{"formula": "bare Ru(0001) slab", "case": "reaction RuO4 → RuO3* + O* at a full inhibitor layer of trimethylamine (bound by NMe3 → C3H8N* + ½ H2; 3.2 per nm²), 1.57 nm² surface unit cell", "xc": "r2SCAN+rVV10", "remark": "not checked against measurements", "reaction energy (from the separated reactants to the adsorbed products) [eV]": -4.92}
{"formula": "the reaction Mo((CH3)3CN)2* + O* → Mo(CH3C(CH2)(CH3)N)((CH3)3CN)* + OH* on Mo(110)", "xc": "r2SCAN+rVV10//rev-vdW-DF2", "remark": "this method puts whole depositions too far uphill; a ligand is bound by another atom than usual", "reaction energy (each species adsorbed separately) [eV]": 0.42}